Computed values

When the (11-20) surface of MgHg3Te4 (space group R3m) (4.6 Å film) is calculated with HSEsol, the computed E$_{gap}$ is 2.24 eV. When orthorhombic Co$_2$Pt$_2$Cu(010) (space group Imm2) (3.6 Å film) is calculated with r²SCAN, the computed E$_{gap}$ is 0.00 eV. We ran HSE06 on the (110) surface of In2NAs (space group Pmc21) (13.5 Å film) and found that its computed E$_{gap}$ is 0.75 eV. When tetragonal Mg$_5$PdIn$_2$ (space group I4/mmm) is calculated with GGA-PBEsol, the computed E$_{gap}$ is 0.00 eV. We ran HSE06 on tetragonal ordered PbS$_{0.8}$Se$_{0.2}$(100) (space group I4/m) (9.4 Å film) and found that its computed E$_{gap}$ is 1.65 eV. We ran HSE12s on monoclinic La$_4$AlSbSe$_2$ (space group P2/m) and found that its computed E$_{gap}$ is 0.00 eV. When monoclinic IrRhAl$_4$ (space group C2/m) is calculated with HSE06, the computed E$_{gap}$ is 0.00 eV. We ran r²SCAN on ZrTi3Ni4Ge4 (space group P-43m) and found that its computed E$_{gap}$ is 0.75 eV. When the (101) surface of PtSi (space group I4/mcm) (8.0 Å film) is calculated with GGA-PBEsol, the computed E$_{gap}$ is 0.00 eV. When bulk PtSi (phase not stated) is measured, the band gap is 0 eV (metallic, no gap). When monoclinic UV$_2$O$_6$ (space group C2/m) is calculated with HSE06 (remark: doubtful), the computed E$_{gap}$ is 0.00 eV. When hexagonal ScPtSn(10-10) (space group P6$_3$mc) (7.8 Å film) is calculated with HSE06, the computed E$_{gap}$ is 0.00 eV. When the (001) surface of η-AuSn4 (space group Ccce) (13.0 Å film) is calculated with GGA-PBEsol, the computed E$_{gap}$ is 0.00 eV. We ran r2SCAN+SOC on orthorhombic La$_2$PtPd$_2$ (space group Immm) and found that its computed E$_{gap}$ is 0.00 eV. When orthorhombic ordered BaSe$_{0.75}$Te$_{0.25}$ (space group Pmmm) is calculated with v2-sregTM, the computed E$_{gap}$ is 1.91 eV. When rhombohedral TiTaNb$_2$C$_3$(11-20) (space group R3m) (6.2 Å film) is calculated with HSE03, the computed E$_{gap}$ is 0.00 eV. We ran MS-B86bl on Ti3WAl2C2 (space group P3m1) and found that its computed E$_{gap}$ is 0.00 eV. When Heusler TiPd$_2$Sn is calculated with GGA-PBEsol, the computed E$_{gap}$ is 0.00 eV. When a (110) film of Co2AlSi (about 8 Å thick (on the ordered crystal's own axes)) is calculated with HISS, the computed E$_{gap}$ is 0.00 eV. We ran GGA-PBEsol on rhombohedral CuGaSn (space group R-3m) and found that its computed E$_{gap}$ is 0.00 eV. We ran LDA on monoclinic Cu$_4$In$_2$SnSb (space group Pm) and found that its computed E$_{gap}$ is 0.00 eV. We ran GGA-PBEsol on orthorhombic Hf$_6$VZn$_5$(010) (space group Cmmm) (20.8 Å film) and found that its computed E$_{gap}$ is 0.00 eV. When trigonal PbAl$_2$ZrO$_6$ (space group P-3m1) is calculated with r2SCAN-L, the computed E$_{gap}$ is 0.95 eV. When the (110) surface of RbSiH3 (space group P21/m) (14.0 Å film) is calculated with HISS+SOC, the computed E$_{gap}$ is 3.33 eV. When monoclinic MgAg$_8$Sn$_2$(110) (space group C2/m) (11.8 Å film) is calculated with GGA-PBEsol, the computed E$_{gap}$ is 0.00 eV. When the (100) surface of CaNbIr2Al (space group I-4m2) (6.2 Å film) is calculated with r²SCAN, the computed E$_{gap}$ is 0.00 eV. When rhombohedral Nb$_6$Ru$_7$(10-11) (space group R-3m) (13.1 Å film) is calculated with HSE06, the computed E$_{gap}$ is 0.00 eV. We ran HISS+SOC on the (010) surface of SnHg3Se4 (space group Pmn21) (15.0 Å film) and found that its computed E$_{gap}$ is 1.56 eV. We ran HSE06 on a (0001) film of HfTa2Nb2 (about 10 Å thick (on the ordered crystal's own axes), with Ti for the outermost Ta) and found that its computed E$_{gap}$ is 0.00 eV. We ran HSE06 on a (110) film of Y2CuGa (about 7 Å thick, with In for the outermost Ga) and found that its computed E$_{gap}$ is 0.00 eV. We ran HSE06 on Co4Pd5PtNi2 (space group P1) and found that its computed E$_{gap}$ is 0.00 eV. We ran GGA-PBEsol on the (001) surface of wolframite-type InVO4 (space group P2/c) (9.8 Å film) and found that its computed E$_{gap}$ is 1.71 eV. We ran HISS on orthorhombic TiNi$_2$CuAl$_2$(010) (space group Amm2) (8.5 Å film) and found that its computed E$_{gap}$ is 0.00 eV.